DFT results

orthorhombic MoAl2 (Cmcm, no. 63) by r²SCAN => closest Al–Al contact distance 2.60 angstrom, nearest-neighbour Mo–Al distance 2.63 angstrom
Cs5HgBi2 (C2/c) by r2SCAN+rVV10 => nearest-neighbour Hg–Bi distance 2.92 angstrom, nearest-neighbour Cs–Hg distance 3.76 angstrom, nearest-neighbour Cs–Bi distance 3.82 angstrom
trigonal YPdPt2Ga2 (P-3m1, no. 164) by r²SCAN => nearest-neighbour Pt–Ga distance 2.51 angstrom, nearest-neighbour Pd–Ga distance 2.78 angstrom, nearest-neighbour Y–Pt distance 3.07 angstrom
hexagonal Tl5Pu3O12 (P-62m, no. 189) by r²SCAN => nearest-neighbour Pu–O distance 1.86 angstrom, nearest-neighbour Tl–O distance 2.83 angstrom
TiV4Mn5 (P4/mmm) by r²SCAN => nearest-neighbour V–Mn distance 2.53 angstrom, nearest-neighbour Ti–Mn distance 2.63 angstrom
orthorhombic Mg6PdPt5 (Cmmm, no. 65) by r²SCAN => nearest-neighbour Mg–Pd distance 2.73 angstrom, nearest-neighbour Mg–Pt distance 2.73 angstrom
monoclinic Rh4PdPt8 (C2/m, no. 12) by r²SCAN => nearest-neighbour Rh–Pt distance 2.72 angstrom, closest Pt–Pt contact distance 2.75 angstrom, nearest-neighbour Pd–Pt distance 2.76 angstrom
monoclinic Li2ScBr5 (Cm, no. 8) by r2SCAN+rVV10 => nearest-neighbour Sc–Br distance 2.54 angstrom, nearest-neighbour Li–Br distance 2.56 angstrom